Simulation summary

triclinic Ga2MgTeSe3 in #1 / r²SCAN+rVV10 / mh at 17° to [001]: 0.32 m_e / effective mass of holes at 19° to the ac-plane normal: 2.6 m_e / effective mass of holes at 14° to the bc-plane normal: 3.5 m_e
monoclinic AlLaBaTe4 in #11 / r²SCAN+rVV10 / average Bader volume per Ba atom: 29.3 Å³ / average Bader volume per La atom: 24.2 Å³ / average Bader volume per Al atom: 7.5 Å³ / average Bader volume per Te atom: 46.8 Å³